{"formula": "NaK3Rb2O2Te", "sg": "Pmm2, #25", "xc": "hybrid DFT (HSE06)", "theoretical minimum direct band gap [eV]": 1.686}